## HfZr3S4Se4 (P3m1)
DFT (LDA) results
remark: doubtful: it includes the strain energy of another functional's geometry
enthalpy of formation: -1.5 eV per atom

## SnPt2Ca5 (I4/mcm)
hybrid DFT (HSE06) results
enthalpy of formation: -0.8 eV per atom

## Mo2HfSe4Te2 (Cm)
optB88-vdW results
remark: doubtful: it includes the strain energy of another functional's geometry
enthalpy of formation: -0.6 eV per atom

## Ag4NiPt5 (P4/mmm)
AM05 results
remark: doubtful: it includes the strain energy of another functional's geometry
enthalpy of formation: 0.0 eV per atom

## Rh6FeIr (P-3m1)
DFT (r2SCAN) results
enthalpy of formation: -0.1 eV per atom

## LiHg2TlS4 (I-42m)
SevenNet-0+D3(BJ) (machine-learned potential) results
enthalpy of formation: -0.5 eV per atom

## GeWSSe3 (Pm)
LAK results
remark: doubtful: it includes the strain energy of another functional's geometry
enthalpy of formation: -0.2 eV per atom

## Cr2Hf3C2N3 (I4mm)
MS1 results
remark: doubtful: it includes the strain energy of another functional's geometry
enthalpy of formation: -1.0 eV per atom

## Rh4Nb4As3P (Pm)
PET-OMat-S (machine-learned potential) results
enthalpy of formation: -0.7 eV per atom

## BeNa2SiTeSe3 (P1)
DFT (r2SCAN) results
remark: doubtful: it includes the strain energy of another functional's geometry
enthalpy of formation: -0.9 eV per atom

## V3MgN (Pm-3m)
hybrid DFT (HSE06) results
remark: doubtful: it includes the strain energy of another functional's geometry
enthalpy of formation: -0.5 eV per atom

## Ga4Ir3Mn (Im-3m)
BEEF-vdW results
remark: not the ground state
enthalpy of formation: -0.3 eV per atom

## PtCo2V3 (P4/mmm)
RPA@r2SCAN results
enthalpy of formation: -0.2 eV per atom

## SnZnRb2Te4 (I-42m)
hybrid DFT (HSE06) results
enthalpy of formation: -0.7 eV per atom

## Au3Cu3Co2 (P2/m)
vdW-DF-cx results
remark: doubtful: it includes the strain energy of another functional's geometry
enthalpy of formation: 0.2 eV per atom

## GdSiO (C2/m)
DFT (r2SCAN) results
enthalpy of formation: -2.3 eV per atom

## NiPt5Ge3 (Amm2)
PET-OMat-S (machine-learned potential) results
enthalpy of formation: -0.4 eV per atom

## Au7Nb (Fm-3m)
SCAN results
remark: doubtful: it includes the strain energy of another functional's geometry
enthalpy of formation: 0.1 eV per atom

## Pt3ScGe (P4mm)
DFT (r2SCAN) results
enthalpy of formation: -0.9 eV per atom

## WMoB (P4/mbm)
hybrid DFT (HSE06) results
enthalpy of formation: -0.3 eV per atom

## SnSc4PTe2 (P2/m)
DFT (PBEsol) results
enthalpy of formation: -1.2 eV per atom

## Ag2SrSiTe4 (I222)
SOGGA results
enthalpy of formation: -0.4 eV per atom

## Sc6PtS2 (P-62m)
hybrid DFT (HSE06) results
remark: doubtful: it includes the strain energy of another functional's geometry
enthalpy of formation: -1.1 eV per atom

## Cu3Pd5 (P4/mmm)
hybrid DFT (HSE06) results
enthalpy of formation: -0.2 eV per atom

## PtNiNb (Pma2)
DFT (LDA) results
remark: doubtful: it includes the strain energy of another functional's geometry
enthalpy of formation: -0.3 eV per atom

## VSnPtS6 (P3m1)
r2SCAN+rVV10 results
enthalpy of formation: -0.7 eV per atom

## Hf2Zr2Se7Te (Pm)
BEEF-vdW results
enthalpy of formation: -1.3 eV per atom

## InSbS3Se (P1)
hybrid DFT (HSE06) results
enthalpy of formation: -0.3 eV per atom

## α-PbO2-type SnO2 (Pbcn)
TPSS results
remark: doubtful: it includes the strain energy of another functional's geometry
enthalpy of formation: -1.7 eV per atom
experiment: SnO2 (rutile, P42/mnm): formation enthalpy = -2 eV/atom

## Ba2Pt2Pd2As3 (I-4m2)
OFR2 results
enthalpy of formation: -0.8 eV per atom

## Al2NiCo (Pmma)
r2SCAN-L results
remark: doubtful: it includes the strain energy of another functional's geometry
enthalpy of formation: -0.6 eV per atom

## In2Rh (Pnma)
r2SCAN+D3(BJ)-ATM results
enthalpy of formation: -0.4 eV per atom